Calculated properties

Compound, Symmetry, Functional, Result
Ag1 Al7, "C2/m, monoclinic", r2SCAN meta-GGA, electrical resistivity at 300 K 6 μΩ cm
Ba2 H6 Ru1, "Fm-3m, cubic", PBEsol+DMFT, maximum long-time d-shell magnetic moment in the paramagnetic phase 0.037 Bohr magnetons; max. instantaneous d moment 1.190 Bohr magnetons